DFT results

| compound | system | theory | remark | nuclear quadrupole coupling constant C_Q of ¹⁷O [MHz] |
|---|---|---|---|---|
| a-InGaZnO4 (low density, 5.24 g/cc) | O atom (bonded to 1 Ga and 2 Zn at 1.88 to 2.01 Å), defect-free, quenched sample 2 | r²SCAN with semicore states | such values missed their lab check; a learned potential made the glass | 3.17 |